Calculations on monoclinic Ga₃SiCPN₂ (space group Pm, #6) with PET-OMat-S (machine-learned potential) yield a K0 of 135 GPa.
With MACE-MPA-0 (machine-learned potential), we obtain for monoclinic Fe₃Co₂Ni₅ (space group P2/m, #10) a K0 of 201 GPa.
With PET-OMat-S (machine-learned potential), we obtain for monoclinic Sc₂Fe₂CSn₂ (space group C2/m, #12) a K0 of 91 GPa.
With PET-MAD-S 1.6 (machine-learned potential), we obtain for rhombohedral SrMg₂Pt (space group R3m, #160) a K0 of 41 GPa.
With PET-OMAD-S (machine-learned potential), we obtain for rhombohedral Na₃LuCl₆ (space group R3̄, #148) a K0 of 25 GPa.
With DFT-r2SCAN, we obtain for Cu4Al3 (space group R3) a K0 of 134 GPa.
Calculations on MgGePAs (space group I212121) with DFT-PBEsol yield a K0 of 63 GPa.
With DFT-r2SCAN, we obtain for monoclinic LaYSi₂O₇ (space group C2, #5) a K0 of 131 GPa.
Calculations on BaSrCa4P2Sb2 (space group I4mm) with SevenNet-l3i5 (machine-learned potential) yield a K0 of 24 GPa.
With DFT-r2SCAN, we obtain for irarsite (IrAsS) (space group P213) a K0 of 182 GPa.
Calculations on monoclinic SnGePbSi₅ (space group Cm, #8) with PET-OMAD-S (machine-learned potential) yield a K0 of 65 GPa.
Calculations on Zn8SeTe7 (space group Pmm2) with DFT-HSE06 yield a K0 of 49 GPa.
Calculations on orthorhombic LiCd₂GaSe₂S₂ (space group Fmm2, #42) with DFT-PBEsol yield a K0 of 48 GPa.
Calculations on triclinic As₄SO₃ (space group P1, #1) with r²SCAN+D3(BJ) yield a K0 of 25 GPa.
With DFT-PBEsol, we obtain for tetragonal ordered Mg₀.₅Zn₀.₅Sc (space group P4mm, #99) a K0 of 58 GPa.
With PET-OMat-S (machine-learned potential), we obtain for LiZrRhPb (space group F-43m) a K0 of 112 GPa.
Calculations on RuRh2Pd (space group P4/mmm) with DFT-PBEsol yield a K0 of 276 GPa.
Calculations on VRhNi2 (space group P4/mmm) with DFT-r2SCAN yield a K0 of 250 GPa.
Calculations on hexagonal TaRuCo (space group P6₃/mmc, #194) with MACE-MPA-0 (machine-learned potential) yield a K0 of 299 GPa.
With MACE-MPA-0+D3(BJ) (machine-learned potential), we obtain for rhombohedral Sr₃ScCrO₆ (space group R3̄c, #167) (remark: not the ground state) a K0 of 112 GPa.
Calculations on Ta3NbMo4 (space group Im-3m) with DFT-HSE06 yield a K0 of 244 GPa.
Calculations on cubic KAg₃ZrS₄ (space group P4̄3m, #215) with DFT-PBEsol yield a K0 of 39 GPa.
With DFT-PBEsol, we obtain for monoclinic Ga₃Al₃Sb₂PAs₃ (space group Cm, #8) a K0 of 66 GPa.
Calculations on monoclinic ordered Sr₀.₅Ca₀.₅UO₄ (space group P2/m, #10) with DFT-PBEsol yield a K0 of 150 GPa.